Simulation summary

LAK ΔSCF on r²SCAN geometries run on amorphous InGaZnO4 generated with a cooling rate of 3 K/ps, Zn atom (neighbours O at 1.87, 1.92 and 2.01 Å; H at 1.65 Å; nearest metal Zn at 2.87 Å; 1.65 Å from the defect) at an O vacancy holding two H (charge 0; as two H on metals; the missing O was bonded to 2 In, 1 Ga and 1 Zn; nearest metals Ga at 1.7 Å, Zn at 2.0 Å, In at 2.2 Å, In at 2.6 Å and Zn at 3.3 Å) (remark: not checked against measurements; a learned potential made the glass) finished: core-level Zn 2p binding-energy shift (relative to its element's mean in the defect-free film) = 0.13 eV